{"formula": "step in which adsorbed RuH2 and adsorbed H react to give adsorbed RuH and adsorbed H2 on Ru(0001)", "xc": "RPBE//rev-vdW-DF2", "remark": "this method puts whole depositions too far uphill", "energy of reaction with all species adsorbed separately [eV]": 0.51}
{"formula": "Mo(C2H5)F3(a) → MoF3(a) + C2H5(a) on the molybdenum (110) surface", "xc": "RPBE//rev-vdW-DF2", "remark": "this method puts whole depositions too far uphill", "energy of reaction with all species adsorbed separately [eV]": -0.35}